Calculated properties

## Al₂O₃ on (0001) Al₀.₂₅Ga₀.₇₅N, O atom (bonded to 3 Al at 1.86 to 1.91 Å; 2.4 Å from the defect's centre; 1.3 Å into the amorphous Al2O3 from the interface at the N face (000-1) of Al0.25Ga0.75N) at an O vacancy (charge +2; 3.2 Å into the amorphous Al2O3 from the interface at the N face (000-1) of Al0.25Ga0.75N) in a stack
r2SCAN ΔSCF on HSE06 geometries results
remark: atoms' shifts narrowly missed their lab check; one small model of the interface; the glass has partly ordered; includes a wider rearrangement of the stack; atoms move off their sites; not converged with the cell's size
XPS binding-energy shift of O 1s from the same atom's defect-free value: 0.74 eV

## a-InGaZnO (In:Ga:Zn = 10:1:1), In atom (bonded to 6 O; to 5 O without the defect; 3.35 Å from the defect) at an O vacancy holding one H (charge +1; as H on metal; the missing O was bonded to 3 In; nearest metals In at 1.9 Å, In at 2.2 Å, In at 2.8 Å, In at 3.3 Å and In at 3.6 Å)
HSE06 on r2SCAN geometries results
remark: such values missed their lab check, which had only other elements; a learned potential made the glass
¹¹⁵In quadrupolar coupling constant C_Q: 145 MHz

## clean Si(001)-(2×1) apart from the reaction site, reaction SiHCl2* → SiHCl* + Cl* (decomposition of an adsorbed fragment; the group's Cl moves to a surface Si atom that is three or more bonds from its site, and its Si atom bonds to a surface Si atom that is two bonds from its site) at the two atoms of one dimer (Si-SiHCl2 and Si-H), cell cross-section 2.36 nm² parallel to the surface
r2SCAN+rVV10 results
remark: a state with two lone dangling bonds may have a lower, spin-polarized form
formed Cl-Si bond length in the final state (FS): 2.08 angstrom
Si-Si internuclear distance across the new bond in the optimized product structure: 2.39 angstrom

## a bilayer of H-WSTe (Te-W-S from the bottom) on MoSe2 in AbA CaC stacking, sites lettered from the bottom, anions in capitals, strained to a common lattice
LDA results
remark: not checked against measurements
total energy referenced to the AbA BcB-stacked structure: -12.55 meV per unit cell
van der Waals gap (distance between facing atomic planes): 3.217 angstrom
electrostatic potential offset between vacuum plateaus (top minus bottom): -1135.8 mV
frequency of the shearing vibration between rigid layers: 19.3 cm⁻¹
out-of-plane rigid-layer mode frequency: 27.7 cm⁻¹

## amorphous InGaO_x (In/Ga = 1/1), O atom (bonded to 3 In and 1 Ga; 3.38 Å from the defect) at interstitial H (charge -1; as H on metal; nearest metals Ga at 1.7 Å, In at 2.0 Å, In at 2.7 Å, Ga at 3.0 Å and In at 3.6 Å)
LAK on r2SCAN geometries results
remark: such values missed their lab check; a learned potential made the glass; usually not the lowest form at this charge
¹⁷O quadrupole coupling C_Q (eQV_zz/h): -0.96 MHz

## the reaction SiHBr* → SiH* + Br* on Si-terminated TaSi2(10-12)
rev-vdW-DF2 results
remark: not checked against measurements; the surface itself rearranges
ΔE of reaction with adsorbates at infinite separation: -0.39 eV

## gaseous CoMe(CO)2⁻, anion of: dicarbonyl(methyl)cobalt
ωB97M-V//ωB97X-D3(BJ) results
remark: spin-contaminated
ground-state spin multiplicity (2S + 1): 2

## clean (010)-oriented NiSi surface (Pnma convention, b shorter than a and c), F atom (bonded to Mo; 4.3 Å above the adsorbate-free surface's top heavy atom; one of 2 alike) of intact adsorbed MoF6, surface coverage 0.89 nm⁻²
r2SCAN ΔSCF on r2SCAN+rVV10 geometries results
remark: not checked against measurements; the thin slab distorts; the surface is metastable, as it has a lower form; partly dissociated, with a bond stretched by over 18%; at best metastable, as a reacted form is lower; a charge-transfer final state, so the main line may lie higher
F 1s binding energy shift relative to F bonded to Mo in gas-phase MoF₆ (work function of the adsorbate-free surface added): -4.58 eV
final-state effect on the F 1s core-electron binding energy shift from F bonded to Mo in gaseous MoF₆, with energy scales aligned by adding the adsorbate-free surface's work function: -2.12 eV

## gas-phase reaction Zr(OMe)4 → Zr(OMe)3 + OMe
PBE0-D3(BJ) results
Zr-L bond length in the reactant (L = leaving ligand, bound through O): 1.926 angstrom
Wiberg-Mayer bond order to the leaving group (total): 0.95
compliance-based force constant of the bond that breaks: 377 N/m
total Bader charge of the departing ligand in the reactant complex: -0.66 e
electronic dissociation energy to frozen fragments: 494 kJ/mol

## the gas-phase dissociative ionization e⁻ + RuI(CO)4 → RuI(CO)3 + CO⁺ + 2 e⁻
B2GP-PLYP-D3(BJ)//ωB97X-D3(BJ) results
remark: not checked against measurements
reaction threshold energy from thermochemistry at 0 K: 15.34 eV

## amorphous Si₃N₄ surface with 4.3 NH₂ nm⁻² and 4.3 NH nm⁻², reaction RuO4 → RuO4* (in which the surface's Si-N bond parts) at a full inhibitor layer of benzotriazole (bound by benzotriazole + NH2* → C6H4N3* + NH3; 3.4 per nm²), 10 Pa gas pressure, 1.16 nm² cell
transition-state theory on HSE06-D3(BJ)//r2SCAN+rVV10 results
remark: not checked against measurements; a structure isn't fully relaxed; from a constrained structure, not a true saddle; its edge-sharing tetrahedra may be unusually reactive; one patch of a glass that a learned potential made; the final products' energy is unknown; the slab has a lower form; with estimated vibrations
log10 of the site-normalized net reaction rate in s⁻¹ at 150 °C, with competing channels neglected: -27.1
log10 of the site-normalized net reaction rate in s⁻¹ at 250 °C, with competing channels neglected: -21.8
log10 of the site-normalized net reaction rate in s⁻¹ at 350 °C, with competing channels neglected: -18.1

## SH⁻ + Sc DEA channel of gaseous Sc(SH)
r2SCAN-D4//ωB97X-D3(BJ) results
remark: not checked against measurements; a ground state's spin is unsure
reaction threshold energy from thermochemistry at 0 K: 1.40 eV

## reaction of H₂O₂ with Si(OSiH₃)₂F–OSiH₃ (model compound for SiO₂) in water that cleaves the Si–O linkage but not the reagent's O–O bond, 1 M etchant, 3 more waters treated explicitly, associative channel, distinct from the lowest-lying path found
r2SCAN-D4/SMD//B3LYP-D4 results
remark: this method missed its lab check
Δ‡G at 25 °C (greatest increase from the reactants or any preceding local minimum): 82.9 kJ/mol

## clean W(110), reaction MoCl5 → MoCl4* + Cl* at a full inhibitor layer of butanethiol (bound by BuSH → C4H9* + S* + ½ H2; 2.7 per nm²), 10 Pa gas pressure, 1.48 nm² cell
transition-state theory on rev-vdW-DF2//r2SCAN+rVV10 results
remark: not checked against measurements; its electronic state is in doubt; the inhibitors move aside, over an unknown barrier; with estimated vibrations
Arrhenius activation energy for reaction from the adsorbed state (400 °C): 0.34 eV
common logarithm of the forward reaction rate coefficient (per second, from the adsorbed state) at 400 °C: 10.6
log10 of the reverse rate constant in s⁻¹ at 400 °C: 9.4
log10 of the site-normalised forward rate (s⁻¹) at 400 °C, reverse step neglected: 4.1

## gas-phase reaction Ru(EtCp)2 + Si(NH2)4 → Ru(NHSi(NH2)3)(EtCp) + EtCpH, second reactant: a molecular model of an amino group; surface modeled: silicon nitride; EtCpH: 1-ethylcyclopentadiene
ωB97M-V//ωB97X-D3(BJ) results
remark: not checked against measurements; the new group bends back onto the metal, which a surface may not allow
ΔHr(T = 298 K): 208.3 kJ/mol
ΔrG(100 °C, 1 bar): 194.1 kJ/mol
ΔrG(200 °C, 1 bar): 191.0 kJ/mol
ΔrG(300 °C, 1 bar): 188.2 kJ/mol
ΔrG(400 °C, 1 bar): 185.4 kJ/mol

## hexafluorobutadiene adsorbed on AlN(0001), with NH2 on three in four of the top Al atoms and NH3 on the rest, coverage 1.00 per nm², reacted: split into C4HF5 (with H from the surface, on N) and F (unbound), 1 C-F bond opened
r2SCAN+rVV10 results
remark: not checked against measurements; the slab has an unscreened polarization field; other products may be lower
reactive adsorption energy E_ads vs. gas-phase adsorbate (more negative = stronger binding): -2.57 eV

## gas-phase reaction Ni(Me-amd)2 → Ni(Me-amd)(CH3) + CH3NCNCH3, Me-amd: N,N'-dimethylacetamidinate
r2SCAN+rVV10//PBE0-D3(BJ) results
remark: not checked against measurements; a ground state's spin is unsure
ΔHr(T = 298 K): 244.1 kJ/mol

## alpha-Al₂O₃, vacancy-mediated N diffusion on the O sublattice, path: the lowest for long-range travel, charge +1
r2SCAN results
remark: not checked against measurements
migration energy barrier: 2.66 eV

## RhSi (P2₁3, no. 198), free-standing 0.44 nm diameter [110] nanowire, 8 atoms per unit cell, composition Rh₄Si₄
RPBE on rescaled r2SCAN geometries results
remark: not checked against measurements; partly reconstructed from the ideal cut
formation energy per atom relative to the parent bulk crystal at 0 K: 1.184 eV/atom
excess energy normalized by the nominal surface area at 0 K: 1.60 J m-2

## Si dangling bond (backed by three O) with added H near the interface of SiO2 on Si(001) (model 3), 3.6 Å into the a-SiO₂ from interface 2
HSE06 results
remark: one site in one model; a lower structure may be missing; this method missed its lab check
Eb(H) at constant q = 0 (vs. free H atom, Eb > 0 means bound): 4.23 eV
hydrogen binding energy referenced to the free atom for a Fermi level at the silicon valence band edge (positive when bound): 4.15 eV
H detachment energy to a free atom (electron chemical potential at Si midgap, positive if bound): 4.23 eV
hydrogen binding energy referenced to the free atom for a Fermi level at the silicon conduction band edge (positive when bound): 4.23 eV

## CdTe (F-43m), in shear on (111) along [11-2], other stresses relaxed
PBEsol results
remark: not checked against measurements; another distortion may set in much earlier
γ_eng at τ_peak: 43.9 %

## ordered Hf₀.₅Zr₀.₅O₂ (Cmmm, no. 65), Zr-site In
HSE06 results
remark: a lower state may be missing; a charge may not be stable; the host's gap may be too narrow; not checked against measurements
trap level Et − Ev (-1/0): 0.39 eV
trap depth Ec − Et (-1/0): 4.93 eV

## oxygen vacancy (V_O) in amorphous indium zinc oxide with In:Zn = 1:5, sample mean
HSE06 (relaxed in HSE06) + transition-state theory with r2SCAN prefactors results
remark: a learned potential made the glass; not checked against measurements
Arrhenius activation energy of the defect diffusivity (q = +2, 100–400 °C): 1.29 eV

## SiCl2F adsorbed on Si-terminated NbSi2(10-12)
rev-vdW-DF2 results
net QTAIM charge on the adsorbate: -0.54 e
ΔΦ (after minus before adsorption) at one adsorbate per 1.53 nm²: 0.34 eV
harmonic ν_max of the adsorbate: 799 cm⁻¹